crystal; symmetry; case; functional; remark; result
CuLuO2; R-3m, no. 166; (11-20) slab, 6.8 Å thick; DFT (PBEsol); -; calculated smallest direct gap 2.137 eV
O8Pb2Ti3; P-1, no. 2; -; M06-SX; -; "calculated widest gap near the Fermi level 3.559 eV; calculated gap between filled and empty levels 3.559 eV"
CdPb4S5; Immm, no. 71; (010) slab, 11.7 Å thick; r2SCAN meta-GGA; -; ionization energy 4.49 eV
Al5CdGa5O16; Cm, no. 8; neutral vacant O site (site 4 of 12), 27-atom supercell, elemental reference states; DFT (PBEsol); -; defect formation energy 5.39 eV
CaFeGe2O6; C2/c, no. 15; (001) slab, 10.4 Å thick; MACE-MPA-0 (machine-learned potential); -; surface energy 0.82 J/m2
HfTiSnS6; Cm; sheet, 2 layers; PET-OMat-S+D3(BJ) (machine-learned potential); -; cleavage energy 0.40 J/m2
CaGeSr; P-62m, no. 189; (10-10) slab, 20.8 Å thick; r2SCAN meta-GGA; -; surface energy 0.72 J/m2
NaRhSe2; R-3m; neutral Rh-on-Na antisite, 28-atom cell, from the pure elements; r²SCAN+rVV10; doubtful: it includes the strain energy of another functional's geometry; defect formation energy 3.37 eV
CaClCs2I3; Immm, no. 71; (010) slab, 12.1 Å thick; HSEsol; -; electron affinity 1.51 eV
GeNbNi; Pnma, no. 62; (100) slab, 6.2 Å thick; vdW-DF3-opt1; -; density of states within about 0.2 eV of the Fermi level 1.176 states/eV per atom
ordered Sn0.5Si0.5O2; C222_1, no. 20; -; DFT (PBEsol); -; "lattice constant a 7.208 Å; lattice constant b 7.237 Å; lattice constant c 7.474 Å; density 3.591 g/cm³; mean distance to the nearest neighbour 1.688 Å; mean distance from Si to its 4 nearest neighbours 1.637 Å"
Hf2PdPt3; P4mm, no. 99; (110) slab, 7.2 Å thick; r2SCAN meta-GGA; -; surface energy 1.55 J/m2